Simulation summary

formula; symmetry; case; functional; result
RbCdAsBr3Cl3; #1; lattice fixed to that of RbCdSbBr3Cl3; PET-OMAD-S (machine-learned potential); lowest optical phonon at the zone centre (negative if imaginary) 27.05 cm⁻¹
Sc2AlGaW2O12; #147; -; PBEsol; "lowest optical phonon at the zone centre (negative if imaginary) 61.99 cm⁻¹; mean electronic relative permittivity 5.563; long-wavelength refractive index (mean over directions) 2.358; birefringence (extraordinary less ordinary index) -0.228"